Calculated properties

[r²SCAN] Bi₄KRb₃Sr₄ (I4mm, no. 107), +2.4% biaxial strain parallel to (001) (remark: without LO-TO splitting): highest Γ-point phonon frequency = 141 cm^-1